Calculated properties

The jump of one matrix hafnium atom into an adjacent vacant hafnium site in tetragonal HfAl₃ (I4/mmm, no. 139) (3.92 Å jump with fractional vector 0, -1, 0, D022 structure) was studied in LAK + a wind-force scattering model (remark: the same calculation in r2SCAN missed its lab check; may depend on the cell's size; another atom leaves its site on the way; its sign is often wrong in transition metals), where its K (= Z*_w·ρ, j ∥ jump direction, negative along the electron flow) equals -313 μΩ-cm.